Computed values

Boltzmann equation in PET-MAD (on a structure that the potential relaxed and DFT didn't) predicts that KSb(PO$_{4}$)$_{2}$ (R$\bar{3}$, #148) (temperature: 300) has an average phonon thermal conductivity at 300 K from Boltzmann transport with an ML potential of 1.80 W/(m K), a phonon thermal conductivity in the direction of highest conductivity at 300 K from Boltzmann transport calculations with an ML potential of 2.40 W/(m K), a κ$_{L}$ along the lowest-κ direction at 300 K (MLIP, BTE) of 0.70 W/(m K), a lattice thermal conductivity anisotropy ratio κ$_{max}$/κ$_{min}$ at 300 K (BTE, machine-learned potential) of 3.20, an isotropic average of κ$_{l}$ at 300 K in the absence of isotopic disorder (MLFF-based Boltzmann transport calculation) of 1.80 W/(m K) and an average phonon linewidth as a percentage of frequency at 300 K from a BTE calculation with a machine learning potential (MLP) of 4.9 %.